Simulation summary

With PBEsol, we obtain for Ga$_{3}$Al$_{3}$B$_{2}$P$_{8}$ in R3m a C$_{13}$ of 50.44 GPa, a C$_{33}$ of 216.8 GPa, a C$_{44}$ of 48.28 GPa, a Poisson's ratio from the Hill-averaged bulk and shear moduli of 0.259 and a H$_{V}$ (empirical estimate) of 8.317 GPa.